DFT results

With PBEsol, we obtain for monoclinic Al₄Co₄SiGe (C2/m, no. 12) an E_form of -0.52 eV/atom.

Calculations on tetragonal intermetallic NbRh₂Zn (P4/mmm, no. 123) with r²SCAN+SOC yield an E_form of -0.49 eV/atom.

Calculations on tetragonal strontium gold silicide SrAu₂Si₂ (I4/mmm, no. 139) with r2SCAN yield an E_form of -0.52 eV/atom.

When GeO2 (amorphous) is measured, the formation enthalpy is -128.3 kcal/mol (298 K, glass). Calculations on monoclinic germanium dioxide (C2/c, no. 15) with LDA (remark: doubtful: it includes the strain energy of another functional's geometry) yield an E_form of -1.84 eV/atom.

With HSE06, we obtain for hexagonal niobium zinc aluminum nitride Nb₄ZnAlN₂ (P6̄m2, no. 187) an E_form of -0.71 eV/atom.

With LDA, we obtain for monoclinic Sn₄Mg₂Te₂SSe₃ (Cm, no. 8) (remark: doubtful: it includes the strain energy of another functional's geometry) an E_form of -0.60 eV/atom.

Calculations on tetragonal intermetallic Sc₃Ir₂Zn (P4/mmm, no. 123) with PET-OMAD-S (machine-learned potential) yield an E_form of -0.82 eV/atom.

Calculations on rhombohedral Zn₄BeS₄Te (R3m, no. 160) with HSE06 yield an E_form of -0.84 eV/atom.